First-principles data

Within PBEsol, TiO (Pm-3m) is found to have a density of states within about 0.2 eV of the Fermi level of 0.834 states/eV per atom and an energy relative to the C2/m structure of 86.28 meV/atom.

Within PBEsol, tetragonal PdCoFe$_2$ (No. 123) (+4.5% [100]/[001] shear strain) is found to have a density of states within about 0.2 eV of the Fermi level of 0.975 states/eV per atom, a mean Fermi velocity of 3.496 10⁵ m/s, a spin polarisation near the Fermi level of -65.13 %, a largest spin moment on one atom of 2.706 μB, an energy relative to the unstrained cell of 9.431 meV/atom and a shear stress of 5.518 GPa.